DFT results

Calculations on the N self-interstitial next to Al-site Y in aluminum nitride (charge +1, spin 1, about C1 symmetry, nucleus: Al with 4 N at 1.81 to 1.86 Å, 1.81 Å from the atom with the most spin) with r²SCAN on HSE06 geometries (remark: the isotropic part lacks core polarization) yield a ²⁷Al Fermi contact coupling A_iso of 8.54 MHz and a ²⁷Al anisotropic hyperfine constant b (A∥ = a + 2b) of 3.74 MHz.
Calculations on Al-site Na in sapphire (alumina) (charge +1, spin 3/2, about C3 symmetry, nucleus: Al with 6 O at 1.85 to 1.97 Å, 2.92 Å from the atom with the most spin, mean of 3 alike) with DD-PBE0 on HSE06 geometries (remark: the ground state is unsure; the isotropic part lacks core polarization) yield a ²⁷Al Fermi contact coupling A_iso of -2.38 MHz and a ²⁷Al anisotropic hyperfine constant b (A∥ = a + 2b) of 0.27 MHz.